DFT results

crystal & space group & theory & phonon band centre [cm^-1] & T_D derived from the average phonon frequency [K] & width of the widest forbidden frequency range between phonon bands [cm^-1] & phonon zero-point energy E_ZP [meV atom⁻¹] & specific heat c_v at 298 K [J g⁻¹ K⁻¹] \\
\hline
AgGeSiP3 & Cm & r2SCAN & 253 & 485 & 30 & 47.0 & 0.428 \\